Within r²SCAN, the (301) surface of tetragonal InPS4 (I-4) is found to have a surface formation energy of 0.38 J/m2. Within r²SCAN, rhombohedral AsSb3Te3 (R-3m) is found to have an E_form of -0.07 eV per atom. Within r²SCAN, hexagonal Al6CoGa2 (P-62m) is found to have a magnetization M of 0.00 μB per atom. Within r²SCAN, the (10-17) surface of rhombohedral Fe6Zn (R-3m) is found to have a work function Φ of 4.79 eV. NaSrAs (P-62m) was studied in r²SCAN, where its crystallographic density Dx equals 3.80 g/cc, its E_hull (compound itself excluded from the hull) equals -74 meV/atom and its E_coh equals 2.98 eV per atom. spinel Al2CdO4 was studied in r²SCAN, where its V/N equals 10.5 Å3/atom. orthorhombic CuKS4Y2 (Cmcm) was studied in r²SCAN, where its crystallographic density Dx equals 3.73 g/cc, its E_hull (compound itself excluded from the hull) equals -23 meV/atom and its E_coh equals 5.03 eV per atom. Within r²SCAN+rVV10, rhombohedral CeMo6S8 (R-3) (remark: the magnetic order is undecided) is found to have a max. atomic moment of 0.90 Bohr magnetons, a spontaneous magnetization of 0.00 T, a spin polarization ratio at the Fermi energy (absolute value) of 0.00 % and an energetic preference for ferromagnetism over the lowest-lying alternative ordering of -3 meV per magnetic atom. Within r²SCAN, the (201) surface of YS2 (C2/m) is found to have a surface formation energy of 0.51 J/m2. Within r²SCAN, the (111) surface of Ba3AlF9 (Pnma) is found to have a surface formation energy of 0.53 J/m2. The (010) surface of orthorhombic CdGa4Sb4Se (Pmn2_1) was studied in r²SCAN+rVV10, where its surface formation energy equals 0.44 J/m2. Within r²SCANh, tetragonal BaCu2O2 (I4_1/amd) is found to have an E_form of -1.52 eV per atom. Within PBEsol, rhombohedral Fe7Nb6 (R-3m) (remark: the magnetic order is undecided) is found to have a magnetization M of 0.00 μB per atom. α-Al2O4Sr was studied in diffusion Monte Carlo on cohesion (with LDA's fixed nodes), where its diffusion Monte Carlo cohesive energy equals 6.17 eV per atom. Within r²SCAN, trigonal Fe2Ge (P-3m1) is found to have an E_form of 0.04 eV per atom. The (101) surface of orthorhombic Ni5P2Th (Immm) (spin-paired calculation) was studied in PBEsol, where its work function Φ equals 4.69 eV. Pb3TiO5 (Pmmn) was studied in r²SCAN+rVV10, where its magnetization M equals 0.00 μB per atom. cubic B3Ba4KN6 (Im-3m) was studied in r²SCAN, where its E_form equals -1.15 eV per atom. Within r²SCAN, Ti3Ge (I-4) is found to have an E_form of -0.49 eV per atom. Within HSE06, half-Heusler AsLiMg is found to have a calculated smallest valence-to-conduction band separation at the same k-point of 2.52 eV. GaV3O9 (Cc) was studied in r²SCAN+U+rVV10, where its crystallographic density Dx equals 3.26 g/cc and its E_hull (compound itself excluded from the hull) equals 29 meV/atom. Within r²SCAN, rhombohedral La4Ni3Pb4 (R3) is found to have an E_form of -0.39 eV per atom. tetragonal N4NbTi4 (I4/m) was studied in r²SCAN, where its E_form equals -1.71 eV per atom. orthorhombic Al4CaFe (Pmma) was studied in r²SCAN, where its crystallographic density Dx equals 3.17 g/cc, its E_hull (compound itself excluded from the hull) equals 49 meV/atom, its E_coh equals 3.78 eV per atom and its electronic DOS g(EF) equals 0.29 per eV per atom. Within r²SCAN, tetragonal H6Na2Nb (I4/mmm) is found to have a V/N of 11.3 Å3/atom. cubic BPd6Zn2 (Fm-3m) was studied in r²SCAN, where its E_form equals -0.41 eV per atom. Within r²SCAN, Cs2SO4 (Pnma) is found to have a crystallographic density Dx of 4.23 g/cc, an E_hull (compound itself excluded from the hull) of -209 meV/atom and an E_coh of 4.28 eV per atom. Experiment gives Cs2SO4 (Pnma) a density of 4.243 g/cm³ (298 K). The (100) surface of monoclinic As2S2Te (C2/m) was studied in r²SCAN+rVV10, where its surface formation energy equals 0.20 J/m2. BaSnO3 (R-3) was studied in r²SCAN, where its crystallographic density Dx equals 6.24 g/cc, its E_hull (compound itself excluded from the hull) equals 113 meV/atom and its E_coh equals 5.11 eV per atom. Experimentally, BaSnO3 (Pm-3m) has a density of 7.24 g/cm³. tetragonal CuFe (P4/mmm) was studied in r²SCAN, where its shear modulus G equals 70 GPa and its Young's modulus (Y) equals 183 GPa. MnTeO3 (Pnma) was studied in r²SCAN+U, where its max. atomic moment equals 4.26 Bohr magnetons, its spontaneous magnetization equals 0.00 T and its energetic preference for ferromagnetism over the lowest-lying alternative ordering equals -18 meV per magnetic atom. Within r²SCAN, the (102) surface of tetragonal AlGa3P4 (I-42m) is found to have a surface formation energy of 0.95 J/m2.